Task: estimate the r2SCAN+rVV10 result for the (101) surface of CuCd2GaTe4 (I-4).
Answer: surface formation energy 0.56 J m-2

Q: What does DFT (r2SCAN) give for Sc$_3$Pd$_2$Hg$_3$(10$\bar{1}$0) surface (P$\bar{6}$2m)?
A: The surface formation energy is 1.24 J m-2.

Task: estimate the DFT (r2SCAN) result for the (001) surface of scheelite-type YVO4 (I41/a).
Answer: surface formation energy 0.84 J m-2

Task: estimate the r2SCAN+rVV10 result for ZrAsTe(001) surface (P4/nmm).
Answer: surface formation energy 0.25 J m-2

Q: What does DFT (r2SCAN) give for Mg$_{11}$Mn$_2$O$_{13}$(011) surface (Immm) (remark: may be polar)?
A: The surface formation energy is 1.22 J m-2.

Q: What does DFT (r2SCAN) give for Zr$_6$O(131) surface (P222$_1$)?
A: The surface formation energy is 1.78 J m-2.

Task: estimate the r2SCAN+rVV10 result for Ga$_4$SnSb$_2$Te(103) surface (I$\bar{4}$2m).
Answer: surface formation energy 0.70 J m-2

Q: What does DFT (r2SCAN) give for Nb$_3$N(021) surface (Pnma)?
A: The surface formation energy is 2.66 J m-2.

Q: What does DFT (r2SCAN) give for Yb$_3$AlO(100) surface (Pm$\bar{3}$m)?
A: The surface formation energy is 0.98 J m-2.

Q: What does DFT (r2SCAN) give for the (001) face of LiAlCl$_4$ (lithium aluminum chloride) (P$\bar{4}$2c)?
A: The surface formation energy is 0.14 J m-2.

Q: What does DFT (r2SCAN) give for the (1-21) surface of TlSnS3 (P-1)?
A: The surface formation energy is 0.25 J m-2.

Q: What does DFT (r2SCAN) give for the (100) surface of Ca16NiSi7O32 (P1)?
A: The surface formation energy is 1.03 J m-2.

Task: estimate the DFT (r2SCAN) result for MnPt$_4$Cu$_3$(114) surface (I4/mmm).
Answer: surface formation energy 1.66 J m-2

Q: What does r2SCAN+rVV10 give for Pd$_4$Ag$_7$Au(001) surface (P$\bar{1}$)?
A: The surface formation energy is 1.38 J m-2.

Q: What does DFT (r2SCAN) give for the (211) surface of Ce3Te4 (I-43d)?
A: The surface formation energy is 0.51 J m-2.

Q: What does DFT (r2SCAN) give for PbBi$_{11}$F$_{36}$(001) surface (C2)?
A: The surface formation energy is 0.38 J m-2.

Q: What does DFT (r2SCAN) give for the (0001) face of ZrNF (zirconium nitride fluoride) (R$\bar{3}$m)?
A: The surface formation energy is 0.45 J m-2.

Task: estimate the r2SCAN+rVV10 result for Heusler Ru$_2$NbAl(331) surface.
Answer: surface formation energy 3.42 J m-2

Q: What does DFT (r2SCAN) give for Nb$_3$Mo(110) surface (P4/mmm)?
A: The surface formation energy is 2.43 J m-2.

Q: What does r2SCAN+rVV10 give for SbTe$_2$(11$\bar{2}$2) surface (P$\bar{3}$m1)?
A: The surface formation energy is 0.25 J m-2.

Q: What does DFT (r2SCAN) give for the (131) surface of Ti3SnO (Cmcm)?
A: The surface formation energy is 1.44 J m-2.

Q: What does DFT (r2SCAN) give for NbMo$_4$Si$_3$(301) surface (I4/mcm)?
A: The surface formation energy is 2.48 J m-2.

Task: estimate the DFT (r2SCAN) result for CaZnPb(10$\bar{1}$1) surface (P6$_3$/mmc) (remark: perhaps lowered by a distortion).
Answer: surface formation energy 0.65 J m-2

Task: estimate the r2SCAN+rVV10 result for CuMg$_2$GaS$_4$(110) surface (Pmn2$_1$).
Answer: surface formation energy 0.62 J m-2

Q: What does DFT (r2SCAN) give for FeCoSi(013) surface (Pnma)?
A: The surface formation energy is 1.84 J m-2.

Q: What does DFT (r2SCAN) give for the (10-11) surface of NaNd3GeS7 (P63)?
A: The surface formation energy is 0.76 J m-2.

Q: What does DFT (r2SCAN) give for the (10-13) surface of DyPtAs (P63/mmc)?
A: The surface formation energy is 1.24 J m-2.

Task: estimate the DFT (r2SCAN) result for Mo$_2$Be$_3$B$_2$(010) surface (Cmmm) (remark: perhaps lowered by a distortion).
Answer: surface formation energy 1.85 J m-2

Task: estimate the r2SCAN+rVV10 result for α-lanthanum carbide(110) surface.
Answer: surface formation energy 0.83 J m-2

Q: What does DFT (r2SCAN) give for the (110) surface of Mg7Pt2Au2 (I4/mmm)?
A: The surface formation energy is 0.93 J m-2.

Q: What does DFT (r2SCAN) give for MnMoN$_2$(112) surface (Pbcm) (remark: perhaps lowered by a distortion)?
A: The surface formation energy is 2.34 J m-2.

Q: What does r2SCAN+rVV10 give for the (10-14) surface of GeAs2Te4 (R3m)?
A: The surface formation energy is 0.41 J m-2.